Calculated properties

copper aluminum tin sulfide (CuAlSnS<sub>4</sub>) in Imma, #74 was studied in r2SCAN meta-GGA, where its mass-specific isochoric heat capacity at 298 K equals 0.461 J/g·K.
PbZr3O4F6 in Fm-3m was studied in r2SCAN meta-GGA, where its static ε<sub>r</sub> equals 23.0.
Within r2SCAN meta-GGA, Pt<sub>3</sub>In<sub>2</sub> intermetallic in P6<sub>3</sub>/mmc, #194 is found to have a Pt-projected mean phonon frequency of 107 cm⁻¹ and an In-projected mean phonon frequency of 130 cm⁻¹.
Within r2SCAN meta-GGA, 15R-SiC (remark: signs depend on the cell's orientation) is found to have a piezo constant e15 of 0.02 C/m², a piezo constant e22 of -0.01 C/m², a piezo constant e31 of -0.02 C/m² and a piezo constant e33 of 0.07 C/m².